Computed values

crystal	case	theory	remark	E_seg vs. substitutional solute in bulk Al (E_seg < 0: segregation favored) [eV]
Ga-doped Al Σ5 (210)[001] symmetric tilt grain boundary (fcc)	solute replacing Al at 2.0 Å from the GB plane, coverage of 1 atom per 0.89 nm²	r²SCAN	this method missed its lab check	-0.17